Simulation summary

1. rutile GeO2 (P42/mnm), +0.8% uniaxial strain along [100]: GW (G₀W₀@PBE) theoretical VBM–CBM gap 3.03 eV [measured: unstrained GeO2 (rutile, P42/mnm): band gap = 4.68 eV]